| Compound | Symmetry | Functional | Remark | Energy of mixing from Na2LiRhH6 and Ag2LiRhH6 in the P-3m1 structure [meV/atom] |
|---|---|---|---|---|
| RhLiAgNaH₆ | P3m1, #156 | PBEsol | doubtful: the cell and its end members may not have kept one structure | 9.937 |